Q: What does harmonic transition-state theory on RPBE//rev-vdW-DF2 give for the surface reaction AlH2(N(CH3)2)(ads) → AlH2(ads) + N(CH3)2(ads) on Al3Ti(110) with Al termination?
A: The log10 of the forward rate constant in s⁻¹ (200 °C) is 4.7, the log10 of the forward rate constant in s⁻¹ (300 °C) is 6.2, the log10 of the forward rate constant in s⁻¹ (400 °C) is 7.3, the log10 of the backward rate constant in s⁻¹ (300 °C, per site at unit coverages) is 8.2 and the log10 of the reaction probability per collision from the gas (300 °C) is -0.3.

Task: estimate the DD-PBE0 on HSE06 geometries result for the Al-Cu pair (Al_Si–Cu_i) in α-quartz silicon(IV) oxide (defect charge +1, electron spin 1/2, point symmetry ~C1).
Answer: net spin on all the Al atoms 0.00 electrons, net spin on all the Cu atoms 0.84 electrons, net spin on all the O atoms 0.16 electrons and net spin on all the Si atoms 0.00 electrons

Q: What does PBE0-D3(BJ)//ωB97X-D3(BJ) give for Cl atom loss from gaseous AlCl(AsH3) to form Al(AsH3) (remark: not checked against measurements)?
A: The bond dissociation energy at 0 K is 4.90 eV.

Task: estimate the DFT-HSE06 result for the B–vacancy pair (B_Si–V_Si) in elemental silicon (charge-state-specific ground-state geometry).
Answer: transition level above valence band (+1/0) 0.24 eV, pressure coefficient of the transition level's height above the valence band (+1/0) -37 meV/GPa and pressure coefficient of the transition level's depth below the conduction band (+1/0) 19 meV/GPa

Q: What does r2SCAN+rVV10 give for a freestanding ZnO thin film with (10-10) orientation and 6 cation layers derived from the wurtzite structure (P63mc) (2×1 cell, with 1 × (O replaced by 2 Cl) on each face per 34 Å² cell) (remark: not checked against measurements)?
A: The effective coordination number in cation layer 1 (counted from the surface, mean of both faces) is 4.0, the effective coordination number in cation layer 2 (counted from the surface, mean of both faces) is 4.0 and the effective coordination number in cation layer 3 (counted from the surface, mean of both faces) is 4.0.

Task: estimate the RPBE-D3//r2SCAN+rVV10 result for PH3 adsorbed on hydroxylated β-Ga2O3(010), with 5.8 terminal OH and 5.8 bridging OH per nm² (coverage 0.73 per nm², intact) (remark: not checked against measurements).
Answer: adsorption energy (negative if bound) -0.34 eV

Q: What does r2SCAN+rVV10 give for the reaction Hf-O + H2O → Hf-OH + H-O of one molecule with one Hf-O bond in non-crystalline Hf2Si2O5N2 (at one 1.96 Å bond picked for a low product, with the attacked Hf bonded to 6 O, and the leaving O to 2 Hf at an angle of 147° to the bond, in the product) (remark: a learned potential made the glass; other bonds change too; the attacked bond doesn't fully break)?
A: The distance from the attacked Hf to the leaving O is 2.31 Å, the distance from the attacked Hf to the molecule's O is 2.14 Å, the distance from the molecule's O to the transferred H is 4.00 Å and the distance from the leaving O to the transferred H is 1.01 Å.

Q: What does r2SCAN+rVV10 give for the reaction Si-Si + H2O → Si-OH + H-Si of one molecule with one Si-Si bond in amorphous SiC:H dielectric whose H atomic fraction is 42% (represented by Si40C44H60) (one bond selected for low TS energy, r = 2.4 Å, CN(attacked Si) = 3 C + 1 Si, CN(leaving Si) = 3 C + 1 Si, angles to the bond at the leaving atom 96°, 101° and 118°) (remark: barely checked against measurements; the glass is a bond-switching model; other bonds change too; probably about 0.2 eV too low, to judge by coupled cluster on molecules)?
A: The transition-state energy (relative to the free gas and the empty glass) is 1.27 eV and the activation barrier (from the molecule's lowest state beside the bond) is 1.70 eV.

Task: estimate the DFT-r2SCAN result for an Ir substitutional on Ga in gallium mononitride (total magnetization (μB): 0 for q = +2, 1 for q = +1) (remark: this method missed its lab check).
Answer: transition level above valence band (+2/+1) 0.94 eV and transition level below conduction band (+2/+1) 1.42 eV

Q: What does ωB97X-D3(BJ) give for gaseous YOF⁺ (doublet, cation of: fluorooxoyttrium)?
A: The zero-point energy is 0.090 eV.

Task: estimate the DFT-r2SCAN result for P on Ge's site next to P on Ge's site in diamond-cubic Ge (Fd-3m) (in its lowest form at each charge) (remark: the pair may not be bound).
Answer: lowest principal value of the elastic dipole (positive if it expands the crystal) (charge +1, Fermi level at the valence band top) -4.8 eV, middle principal value of the elastic dipole (positive if it expands the crystal) (charge +1, Fermi level at the valence band top) -4.8 eV and highest principal value of the elastic dipole (positive if it expands the crystal) (charge +1, Fermi level at the valence band top) 5.7 eV

Task: estimate the r2SCAN + spin-orbit coupling result for Sn2Li5 (R-3m) (DFT-r2SCAN optimised crystal structure).
Answer: product ρλ of resistivity and mean free path (constant mean free path, along a) 23.9 ×10⁻¹⁶ Ω m², product ρλ of resistivity and mean free path (constant mean free path, along c) 28.2 ×10⁻¹⁶ Ω m² and product ρλ of resistivity and mean free path (constant mean free path, from the conductivity's mean over directions) 25.2 ×10⁻¹⁶ Ω m²

Q: What does PBEsol on HSE06 geometries give for a Ge substitutional on Al in alpha-aluminum(III) oxide (charge -2, spin 1/2, about C3 symmetry, nucleus: Al with 6 O at 1.84 to 2.00 Å, 4.52 Å from the atom with the most spin, mean of 3 alike) (remark: this charge is never the stable one)?
A: The quadrupole coupling eQVzz/h of ²⁷Al is 2.34 MHz and the net spin on the atom (in its Voronoi cell) is 0.003 electrons.

Q: What does r2SCAN on r2SCAN+rVV10 geometries give for a surface Ru atom (bonded to H and 9 Ru, and to Si of the adsorbate; 0.1 Å above the adsorbate-free surface's top heavy atom; one of 2 alike) beside reacted SiH3 (split into SiH (on Ru) and 2 × H (on Ru)) on bare Ru(0001) surface (at a coverage of 0.99/nm²) (remark: other products may be lower)?
A: The Bader charge of Ru (ground state) is -0.19 e and the Bader charge of Ru (with the core hole, counting its charge) is -0.46 e.

Q: What does harmonic transition-state theory on r2SCAN+rVV10//rev-vdW-DF2 give for CH2CO* → CH2C* + O* on Cu(111) (remark: the same calculation in rev-vdW-DF2 missed its lab check on barriers)?
A: The log10 of the forward rate constant in s⁻¹ (200 °C) is -0.1, the log10 of the forward rate constant in s⁻¹ (300 °C) is 1.9, the log10 of the forward rate constant in s⁻¹ (400 °C) is 3.4, the log10 of the backward rate constant in s⁻¹ (300 °C, per site at unit coverages) is 5.0 and the log10 of the reaction probability per collision from the gas (300 °C) is -9.3.

Task: estimate the HSE06 on r2SCAN geometries result for an O atom (bonded to 2 Ga and 1 Zn; 2.57 Å from the defect) at interstitial H (charge -1; as H on metal; nearest metals Zn at 1.7 Å, Ga at 1.8 Å, Zn at 2.2 Å, Ga at 2.9 Å and Ga at 3.1 Å) in a-InGaZnO4 at a low density of 5.53 g/cm³ (remark: such values missed their lab check; a learned potential made the glass; usually not the lowest form at this charge).
Answer: quadrupole coupling C_Q of ¹⁷O 4.49 MHz

Task: estimate the scalar-relativistic Hartree-Fock result for a two-atom system of uncharged Ge and W in free space (lowest electronic state found, relative to the separated-atom limit) (remark: not checked against measurements; lacks spin-orbit coupling, which matters here).
Answer: interaction energy (1.6 Å apart) 13.78 eV, interaction energy (1.8 Å apart) 5.509 eV, interaction energy (2 Å apart) 1.851 eV and interaction energy (2.2 Å apart) 0.294 eV

Q: What does a collision-limit estimate on PBE0-D3(BJ) give for the gas-phase reaction GeH3(CF3) → GeH3 + CF3 (remark: not checked against measurements)?
A: The log10 of an upper bound on the high-pressure rate constant in s⁻¹ (200 °C) is -14.8, the log10 of an upper bound on the high-pressure rate constant in s⁻¹ (300 °C) is -9.0 and the log10 of an upper bound on the high-pressure rate constant in s⁻¹ (400 °C) is -5.0.

Task: estimate the rev-vdW-DF2//r2SCAN+rVV10 result for the reaction O(surface) + Br2(g) → 2 Br(surface) + 1/2 O2(g) on initially unmodified, bare monoclinic HfO2(-111) in which 5.3 O per square nanometre have each given way to 2 Br (1.31 nm² supercell) (remark: not checked against measurements; a rebuilt layer, which a real surface needn't reach).
Answer: mean reaction energy (from zero up to this coverage) 0.77 eV

Q: What does harmonic transition-state theory on rev-vdW-DF2 give for cyclo[CH2CH2CH2CH2CH]* + * → cyclo[CH2CH2CH2CHCH]* + H* on RhAl(110) (Al/Rh-terminated) (remark: this method missed its lab check on barriers)?
A: The log10 of the forward rate constant in s⁻¹ (200 °C) is 9.9, the log10 of the forward rate constant in s⁻¹ (300 °C) is 10.5, the log10 of the forward rate constant in s⁻¹ (400 °C) is 10.8 and the log10 of the backward rate constant in s⁻¹ (300 °C, per site at unit coverages) is 3.8.

Q: What does LDA on r2SCAN geometries give for the inclusion of four cubically stacked layers on (0001) in GaAs (P63mc) (both faces together)?
A: The step in an electron's potential energy across the fault (going towards the cation face) is 0.012 eV.

Q: What does harmonic transition-state theory on RPBE//rev-vdW-DF2 give for the reaction CH3CH(CH3)NCHCHNC(CH)CH3* → CH3C(CH)NCHCHNC(CH3)CH3* + H* on Al/Ni-terminated NiAl(110)?
A: The log10 of the forward rate constant in s⁻¹ (200 °C) is 2.4, the log10 of the forward rate constant in s⁻¹ (300 °C) is 4.3, the log10 of the forward rate constant in s⁻¹ (400 °C) is 5.6 and the log10 of the backward rate constant in s⁻¹ (300 °C, per site at unit coverages) is 3.5.

Task: estimate the DFT-HSE06 result for the O-vacancy pair (O_N–V_Si) in sinoite (disilicon dinitride oxide) (charge 0, spin 1/2, about C1 symmetry, nucleus: O with 2 Si at 1.63 Å, part of the defect, 3.92 Å from the atom with the most spin).
Answer: isotropic ¹⁷O hyperfine coupling a -0.10 MHz, axial ¹⁷O hyperfine coupling b (A∥ = a + 2b) -0.14 MHz, quadrupole coupling eQVzz/h of ¹⁷O -4.90 MHz, field-gradient asymmetry η 0.45 and net spin on the atom (in its Voronoi cell) 0.000 electrons

Task: estimate the RPBE + harmonic transition-state theory on rescaled r2SCAN geometries and vibrations result for F interstitial migration in tantalum disilicide (P6222) (along the fastest diffusion direction, nearly isotropic) (remark: not checked against measurements; most of the impurity would be trapped at vacancies, so a measured diffusivity would be lower).
Answer: log10 of the diffusivity in m²/s (100 °C) -13.4, log10 of the diffusivity in m²/s (400 °C) -10.4, log10 of the diffusivity in m²/s (800 °C) -9.0, activation energy of diffusion (Arrhenius slope at 400 °C) 0.48 eV and log10 of the diffusion prefactor D0 in m²/s (400 °C) -6.7